DFT results

Formula  Symmetry  Functional  ΔEf [eV per atom]
CaP2Si  P4_12_12  r2SCAN  -0.81
Ca4MgN6Si2  Fddd  r2SCAN  -1.33
cementite-type PPd3  -  r2SCAN  -0.51
calcium copper cobalt nitride Ca2CuCoN2  Pmmm  r2SCAN  -0.68
hafnium zirconium nitride Hf2ZrN4  Cmcm  r2SCAN  -1.86
LiAuF4  C2/c  r2SCAN  -1.92
FGdMoO4  P2_1/c  r2SCAN  -3.03
BaRuF6  R-3m  r2SCAN  -2.91
hafnium nickel phosphide HfNi4P2  P4_2/mnm  r2SCAN  -0.80
BaGaGeH  P3m1  r2SCAN  -0.62
titanium tin oxide TiSn4O10  P-1  r2SCAN  -2.14
Ba2FeUO6  Fm-3m  r²SCAN+U  -3.05
Ag2Ga2S3Te  C2  r2SCAN  -0.54
tetragonal Ruddlesden-Popper Hf2O7Sr3  -  r2SCAN  -3.51
CaO6SbTa  P-31c  r2SCAN  -2.62
terbium indium nitride Tb3InN  Pm-3m  r2SCAN  -1.18